According to r2SCAN+rVV10, a top Hf atom (originally bonded to 6 F) carrying 2 HCOO (the surface has 2 F fewer) on a-HfF4 (1.39 nm² supercell) (remark: one site of one small amorphous model) has a Bader partial charge on the hafnium atom of 2.85 e, an overall QTAIM (Bader) charge of the ligands of -1.31 e, a Hf atom outward displacement of 0.01 angstrom, a shortest hafnium–surface bond length of 2.05 angstrom and a number of surface atoms still bonded to the Hf atom of 3.

At the r2SCAN+rVV10 level, a top Hf atom (originally bonded to 4 O and 3 Cl) carrying 4 HCOO (the surface has 4 Cl fewer) on surface-chlorinated monoclinic HfO2(-111) (Cl coverage: 9.2 atoms/nm²) (1.31 nm² supercell) (remark: includes the strain of a crowded layer) shows a Bader partial charge on the hafnium atom of 2.71 e, an overall QTAIM (Bader) charge of the ligands of -2.89 e, a Hf atom outward displacement of 2.51 angstrom, a shortest hafnium–surface bond length of 2.04 angstrom and a number of surface atoms still bonded to the Hf atom of 1.

According to r2SCAN+rVV10, a top Hf atom (originally bonded to already come out onto the surface, 6.3 Å from its site, and has 6 F) carrying 3 Br (the surface has 3 F fewer) on fluorinated monoclinic HfO2(-111), with 18.3 F per nm² (in a rebuilt form of the surface, 1.31 nm² cell) (remark: the surface has many rebuilt forms, and lower ones may exist; the surface is metastable, as it has a lower form) has a Bader partial charge on the hafnium atom of 2.49 e, an overall QTAIM (Bader) charge of the ligands of -1.69 e, a Hf atom outward displacement of 0.01 angstrom, a shortest hafnium–surface bond length of 2.17 angstrom and a number of surface atoms still bonded to the Hf atom of 3.

According to r2SCAN+rVV10, a top Hf atom (originally bonded to 6 F) carrying 3 Cl (the surface has 3 F fewer) on (100) facet of HfF4 (1.52 nm² supercell) (remark: a state may be metastable) has a Bader partial charge on the hafnium atom of 2.71 e, an overall QTAIM (Bader) charge of the ligands of -1.85 e, a Hf atom outward displacement of 0.10 angstrom, a shortest hafnium–surface bond length of 2.09 angstrom and a number of surface atoms still bonded to the Hf atom of 4.